Re3Ir [Pm-3m, no. 221] (+2% biaxial strain in the (001) plane, other dimensions held) was studied in r²SCAN, where its density of states within about 0.2 eV of the Fermi level equals 0.750 states/eV per atom, its mean Fermi velocity equals 5.468 10⁵ m/s, its energy relative to the unstrained cell equals 30.11 meV/atom and its mean in-plane stress, positive in tension equals 15.87 GPa. Within optB88-vdW, Cu2Sb-type manganese aluminum germanide [P4/nmm, no. 129] (-1% uniaxial strain along [100]) is found to have a density of states within about 0.2 eV of the Fermi level of 0.536 states/eV per atom, a spin polarisation near the Fermi level of -51.41 % and a largest spin moment on one atom of 1.745 μB. When unstrained MnAlGe (Cu2Sb type, P4/nmm) is measured, the ordered moment is 1.7 μB (for Mn, M(I) site). Mo4AlGeC2 [P-6m2, no. 187] (-2.4% biaxial strain in the (10-10) plane) was studied in optB88-vdW, where its density of states within about 0.2 eV of the Fermi level equals 0.558 states/eV per atom. Within vdW-DF2, IrGe [Pnma] is found to have a density of states within about 0.2 eV of the Fermi level of 0.485 states/eV per atom, a shear modulus (Hill average) of 52.29 GPa, a Young's modulus (Hill average) of 136.0 GPa, a Poisson's ratio (Hill average) of 0.300, a longitudinal speed of sound in a polycrystal of 3.873 km/s and a transverse speed of sound in a polycrystal of 2.069 km/s. Within PBEsol+SOC, UAuAs2 [P4/nmm, no. 129] (remark: doubtful) is found to have a density of states within about 0.2 eV of the Fermi level of 1.541 states/eV per atom, a largest spin moment on one atom of 1.368 μB and a largest orbital moment on one atom, in size of 1.812 μB. MnCuS2 [R-3m, no. 166] was studied in MVS, where its density of states within about 0.2 eV of the Fermi level equals 0.517 states/eV per atom, its mean Fermi velocity equals 3.390 10⁵ m/s, its spin polarisation near the Fermi level equals 26.15 % and its largest spin moment on one atom equals 3.469 μB. Within r2SCAN+rVV10, C49 titanium disilicide is found to have a density of states within about 0.2 eV of the Fermi level of 0.247 states/eV per atom. Within OFR2, Ag8Cd [I4/mmm, no. 139] is found to have a density of states within about 0.2 eV of the Fermi level of 0.285 states/eV per atom.